DFT results

* LaSc2MgPt2 (P-3m1): r²SCAN lanthanum 5d density of states at the Fermi energy per eV per lanthanum atom 1.28, lanthanum 4f density of states at the Fermi energy per eV per lanthanum atom 0.090, scandium 3d density of states at the Fermi energy per eV per scandium atom 0.86, platinum 5d density of states at the Fermi energy per eV per platinum atom 0.12
* TaNi4Al5 (P4/mmm): r²SCAN tantalum 5d density of states at the Fermi energy per eV per tantalum atom 0.56, nickel 3d density of states at the Fermi energy per eV per nickel atom 0.41, aluminum 3p density of states at the Fermi energy per eV per aluminum atom 0.19
* scandium zirconium ruthenium boride (ScZr2Ru5B2) (P4/mbm, No. 127): r²SCAN scandium 3d density of states at the Fermi energy per eV per scandium atom 0.29, zirconium 4d density of states at the Fermi energy per eV per zirconium atom 0.52, ruthenium 4d density of states at the Fermi energy per eV per ruthenium atom 0.73, boron 2p density of states at the Fermi energy per eV per boron atom 0.18
* CaLaAgIn intermetallic (F-43m, No. 216): r²SCAN calcium 3d density of states at the Fermi energy per eV per calcium atom 0.42, lanthanum 5d density of states at the Fermi energy per eV per lanthanum atom 0.81, lanthanum 4f density of states at the Fermi energy per eV per lanthanum atom 0.12, silver 4d density of states at the Fermi energy per eV per silver atom 0.070, indium 5s density of states at the Fermi energy per eV per indium atom 0.024, indium 5p density of states at the Fermi energy per eV per indium atom 0.98